DFT results

DFT-LDA predicts that Fe3Co2Ni (P4/mmm, no. 123) (+3% uniaxial strain parallel to [001]) has a maximum atom-resolved spin moment of 2.547 μB, an E_strain of 1.299 meV/atom and a uniaxial stress (tension positive) of 1.136 GPa.
revPBE gives LuPtNiSi2 (I4mm, no. 107) an atomic volume of 16.3 Å^3/atom.
SevenNet-0 (machine-learned potential) gives IrRhCo2 (R-3m, no. 166) (shear strain of +2.25% between the [0001] and [1-100] directions) an E_strain of 1.071 meV/atom and a shearing stress of 1.228 GPa.
rVV10 predicts that a two-dimensional (2D) nanosheet of GeSb2S2Te2 (under an in-plane biaxial strain of +0.8%) (remark: doubtful) has an electron affinity χ of 5.66 eV.
PBE+D3(BJ) predicts that WSeTe (P63mc) (+2% uniaxial strain along [11-20]) has a direction-averaged hole mass mh (harmonic mean) of 0.893 m_0, an E_strain of 4.222 meV/atom and a uniaxial stress (tension positive) of 3.005 GPa.
r2SCAN meta-GGA gives Ca2ZrTiO6 (P4/mmm) a calculated minimum direct band gap of 2.401 eV.
GGA-PBEsol gives HfNb3O8 (Pmmm) a calculated E_gap of 0.00 eV.
GGA-PBEsol gives K2NiF4-type Rb2ZnF4 (I4/mmm, no. 139) a conduction-band effective mass of 0.48 m_0.
DFT-LDA predicts that TiNiGePb (Pmn2_1, no. 31) has a density of electronic states g(E) within roughly 0.2 eV on either side of the Fermi level of 0.417 states/eV per atom.
GGA-PBEsol gives Na2PdAgF6 (Fm-3m) a ΔEf of -1.69 eV/atom.
BLYP gives RuCo (P3m1, no. 156) a net magnetic moment μ of 0.57 μB/atom.
PBE+D3(BJ) predicts that ScTaP2Cl2 (P2/m) has a ρ of 4.907 g/cm³, a mean nearest-neighbor separation of 2.482 Å, a lattice parameter along the a axis of 5.989 Å, a unit cell dimension b of 3.251 Å, a c lattice constant of 6.266 Å and an angle between the a and c axes of the conventional cell of 95.71 °.